GeSi₅ (C222) by r²SCAN -> unit-cell edge length a 5.476 Å, b lattice parameter 16.43 Å, length of lattice vector c 5.476 Å
TiSiNbGe₃ (C2) by PET-OMat-S (machine-learned potential) -> incompressibility 130 GPa
AlCoNb (010) surface (Pnma), 3.9 Å thick by GGA-PBEsol -> surface energy 2.26 J/m2
ScLiSi₂O₆ pyroxene (C2/c), sulfur-for-oxygen substitution (SO) (4-fold site), substitution level 1/24 by r2SCAN0 -> computed maximum gap around the Fermi energy 6.887 eV, computed HOMO-LUMO gap 6.887 eV
W₂S₅O (C2/m) by r²SCAN -> average O nearest-neighbor distance 1.902 Å, average S nearest-neighbor distance 2.237 Å
AgScGe (P6̄2m) by GGA-PBEsol -> electronic density of states near the Fermi level (within about 0.4 eV) 0.249 states/eV per atom
AuAg₃Ca₂Ge₂S₄Se₄ (P2) by HSE -> formation energy per atom -0.74 eV atom⁻¹
Pd₃Te₂ (Cmcm) by BEEF-vdW -> computed bandgap energy 0.00 eV
Ir₃Zr₂Mg (P4/mmm) by rMS-RPBEl -> electronic density of states near the Fermi level (within about 0.2 eV) 0.493 states/eV per atom
Al2AsBi (I-42d), (110) surface, 10.6 Å film by GGA-PBEsol -> electron affinity (EA) 4.44 eV
ZnK₄Sb₂ (112̄0) surface (R3̄m), 5.9 Å thick by HSE -> electron affinity (EA) 1.49 eV
AlFe₂Mn (I4/mmm) by optPBE-vdW -> max. atomic spin moment m_s 2.109 μ_B
Ca4Zn3In (I4/mmm), (100) surface, 7.8 Å film by GGA-PBEsol -> WF 3.30 eV
PtTiTe₄ (P3̄m1), bismuth-for-platinum substitution (BiPt), substitution level 1/4 by rVV10 -> electronic density of states near the Fermi level (within about 0.4 eV) 0.612 states/eV per atom
Ba2Zn6Sn3 (P31m), La substituting for Ba, 1 in 6 by HSE -> substitution energy E_sub -0.39 eV
Ga₇InP₅As₃ (Pm), neutral gallium-site vacancy (VGa) (site 6 of 7), 32-atom supercell, elemental reference states by SevenNet-0+D3(BJ) (machine-learned potential) -> defect formation enthalpy ΔH_f 2.96 eV
Co₄FeCr₃ (Fmm2) by PET-OMat-S (machine-learned potential) -> incompressibility 218 GPa
AgCaGe₂ (Pnma), hafnium-for-calcium substitution (HfCa), substitution level 1/8 by GGA-PBEsol -> substitution energy E_sub 1.47 eV
Cu₂BeSiSe₄ (Amm2) by GGA-PBEsol -> computed bandgap energy 0.00 eV
Ba3O (Cmme), (110) surface, 9.0 Å film by r²SCAN -> electronic density of states near the Fermi level (within about 0.2 eV) 1.188 states/eV per atom
AuK₅I₄ (110) surface (I4/mmm), 13.9 Å thick by LDA -> computed minimum direct band gap 3.173 eV
MnBiS2Cl (Pnma), (010) surface, 7.7 Å film by GGA-PBEsol (remark: not the ground state) -> max. atomic spin moment m_s 4.244 μ_B
TiVO4 (Pmma) by HSE (remark: doubtful) -> computed bandgap energy 0.69 eV
Zr₂Mg (101̄1) surface (C2/m), 13.7 Å thick by HSE -> WF 3.74 eV